Computed values

| Crystal | Space group | System | Theory | Result |
|---|---|---|---|---|
| InGa₃B₂P₆ | P4̄m2, no. 115 | - | PET-OMAD-S (machine-learned potential) | B_0 98 GPa |
| Cu₇Al | R3̄m, no. 166 | under biaxial strain of -2.4% in the (112̄0) plane | EAM (force field) | strain energy 11.18 meV atom⁻¹; average in-plane stress (tensile positive) -6.211 GPa |
| zinc(II) chloride (ZnCl₂) | Pna2₁, no. 33 | -2.4% strain applied along the [010] axis | vdW-DF-cx | calculated smallest valence-to-conduction band gap at the same k-point 4.452 eV |
| AlBiO₃ | R3̄, no. 148 | under biaxial strain of -1.2% in the (0001) plane | PBE+D3(BJ) | atomic volume 13.9 A^3/atom |